Q: What does PBE give for Zn3As2O8 in C2/c (on the lattice of Zn3P2O8)?
A: The mean electron mass is 0.36 m_e.